DFT results

With AFQMC, we obtain for KNO2 (No. 44) a cohesive energy Ec of 3.728 eV atom⁻¹.

With SevenNet-l3i5 (machine-learned potential), we obtain for Cd5OTe4 (No. 119) a formation energy from the elements of -0.51 eV atom⁻¹.

With r2SCAN meta-GGA, we obtain for LiIn3Sb2Te2 (No. 115) (remark: without LO-TO splitting) a highest phonon wavenumber at q = 0 (without LO–TO splitting) of 313 1/cm.

With PET-MAD-S 1.6 (machine-learned potential), we obtain for Ta2TiCo9 (No. 164) (+1.5% equibiaxial strain in (0001)) a V/N of 11.7 Å³ per atom.

Calculations on TiIrMgAl (No. 216) with r2SCAN meta-GGA yield a lowest ω_opt(Γ) (< 0 if imaginary) of 173.9 1/cm, an average lattice thermal conductivity at 300 K of 10.66 W m-1 K-1 and a direction-averaged lattice contribution to the thermal conductivity at 300 K with every element isotopically pure of 10.82 W m-1 K-1.

Calculations on CoCu4In (No. 216) with PET-OMat-S (machine-learned potential) (remark: not the ground state) yield a formation energy from the elements of 0.18 eV atom⁻¹.

With PET-OMAD-S (machine-learned potential), we obtain for La2YAlN (No. 123) a Voigt–Reuss–Hill shear modulus of 31.97 GPa, a Hill Young's modulus EH of 83.17 GPa, a max. Γ phonon freq. (computed cell) of 305.7 1/cm, a Poisson's ratio (Hill) of 0.301, a polycrystalline longitudinal elastic wave velocity vl of 4.502 km/s and a vt (polycrystal) of 2.402 km/s.

Calculations on TiSn3C4 (P3m1) with GGA-PBEsol (remark: without LO-TO splitting) yield a highest phonon wavenumber at q = 0 (without LO–TO splitting) of 715 1/cm.

With r2SCAN meta-GGA, we obtain for Pt4SO3 (No. 121) a density of states within about 0.4 eV of the Fermi energy of 0.171 states/eV per atom, a Voigt–Reuss–Hill shear modulus of 39.99 GPa, a Hill Young's modulus EH of 112.0 GPa, a max. Γ phonon freq. (computed cell) of 586.0 1/cm, an alloy formation enthalpy from the P42/mmc parent compounds PtS and PtO of 7.369 meV per atom and a Poisson's ratio (Hill) of 0.400.

When unstrained CdTe (F-43m) is measured, the band gap is 1.5 eV (bulk). Calculations on CdTe (+2% equibiaxial strain in (111)) with HSE06 hybrid DFT yield a theoretical lowest direct bandgap of 1.334 eV.

Calculations on Ti2Ge (No. 129) with HSE06 hybrid DFT yield a formation energy from the elements of -0.63 eV atom⁻¹.

Calculations on RbRuF6 (R-3m) with HSE06 hybrid DFT yield a net magnetic moment μ of 0.38 μ_B/atom.

With r2SCAN meta-GGA, we obtain for In5P3Sb2 (No. 119) a unit-cell edge length a of 4.366 angstrom, a lattice constant c of 30.71 angstrom, a ρ of 5.166 g/cm^3 and an avg. NN distance rNN of 2.652 angstrom.

With r2SCAN meta-GGA, we obtain for Ca6S5Te (No. 12) (remark: without LO-TO splitting) a highest phonon wavenumber at q = 0 (without LO–TO splitting) of 278 1/cm.

Calculations on TiGaB (No. 187) with MACE-MPA-0 (machine-learned potential) yield a bulk elastic modulus of 151 GPa.

With HSE06 hybrid DFT, we obtain for TiMo3B4 (Pmm2) (on the lattice of TiNb3B4) a density of states within about 0.2 eV of the Fermi energy of 0.310 states/eV per atom.

Calculations on B3GaP4 (No. 156) with HSE06 hybrid DFT (remark: doubtful) yield a theoretical bandgap of 0.30 eV.

With DFT-LDA, we obtain for Mg2Sn2P3As (C2) (+0.75% biaxial strain in the (001) plane) a strain energy Es of 0.805 meV per atom and an average in-plane normal stress (+ tensile, − compressive) of 0.677 GPa.

With r2SCAN meta-GGA, we obtain for Sr2CaSe3 (No. 164) a V/N of 29.3 Å³ per atom.

Calculations on RuCoPbO6 (No. 149) (under 6 GPa) with r2SCAN meta-GGA yield a unit-cell edge length a of 4.960 angstrom, a lattice constant c of 4.577 angstrom, a ρ of 7.886 g/cm^3, an avg. NN distance rNN of 1.910 angstrom, a shortest Co–X distance (X in the first shell) of 1.866 angstrom and a maximum first-shell Co–neighbour separation r_max of 1.866 angstrom.

With HSE06 hybrid DFT, we obtain for RbN3 (P4/mmm) (on the lattice of CsN3) a theoretical lowest direct bandgap of 4.884 eV.

Calculations on SrCaNI (No. 164) (-1% equibiaxial strain in (0001)) with r2SCAN meta-GGA yield a lowest ω_opt(Γ) (< 0 if imaginary) of 49.39 1/cm, a mean clamped-ion dielectric constant of 5.130, a n_avg (long-wavelength limit, mean over directions) of 2.265 and a birefringence (ne − no) of 0.010.

Calculations on Os3As2 (No. 164) (+4.5% [0001]/[11-20] shear strain) with r2SCAN meta-GGA yield a lowest ω_opt(Γ) (< 0 if imaginary) of 73.84 1/cm.

With r2SCAN meta-GGA, we obtain for BaSrCa2Cu (P4/mmm) a room-temperature resistivity of 44.4 uOhm cm.